- NbCo2Ti (Fm-3m): optB88-vdW formation energy -0.23 eV/atom
- Sc3In2N5 (Immm): GGA-PBEsol density 6.169 g/cm³, mean distance to the nearest neighbour 2.242 Å, lattice constant a 3.224 Å, lattice constant b 4.544 Å, lattice constant c 15.97 Å, mean distance from the In site to its 6 nearest neighbours 2.301 Å
- hexagonal ScHfC₂ (P6₃/mmc): LDA formation energy -0.63 eV/atom
- hexagonal SrPt₂Hg₃ (P6/mmm), [0001]–[112̄0] shear strain: +2.25%: BLYP density of states within about 0.2 eV of the Fermi level 0.411 states/eV per atom, energy relative to the unstrained cell 0.747 meV/atom, shear stress 0.401 GPa
- tetragonal YNbGe (P4/nmm): r²SCAN density of states within about 0.2 eV of the Fermi level 1.015 states/eV per atom, Drude plasma energy (mean over directions) 3.285 eV, Drude plasma energy (in the basal plane) 3.374 eV, Drude plasma energy (along c) 3.100 eV, resistivity times mean free path, ρλ (mean over directions) 12.12 10⁻¹⁶ Ω m², resistivity times mean free path, ρλ (in the basal plane) 12.37 10⁻¹⁶ Ω m²
- tetragonal B₇NP₆ (I4̄m2): HSE06 density 3.052 g/cm³, mean distance to the nearest neighbour 1.898 Å, lattice constant a 3.120 Å, lattice constant c 30.79 Å, mean distance from the B site to its 4 nearest neighbours 1.911 Å
- cubic MgYPt₂ (Fm3̄m): HSE06 volume 18.8 Å³/atom
- rhombohedral ordered Mg₀.₄Cd₀.₂Zn₀.₄Te (R3m): HSE06 volume 32.1 Å³/atom
- orthorhombic Ag₂ZnSn (Cmmm): LDA (remark: doubtful) mean Fermi velocity 9.804 10⁵ m/s
- Na2Sc2SeTe3 (C2), on the lattice of Na2Ga2SeTe3: DD-RSH-CAM calculated band gap 3.32 eV
- tetragonal PtCu₂In (P4/mmm): HSE06 density of states within about 0.2 eV of the Fermi level 0.297 states/eV per atom, mean Fermi velocity 9.110 10⁵ m/s
- orthorhombic BaV₂O₆ (Pbam): GGA-PBEsol calculated smallest direct gap 1.988 eV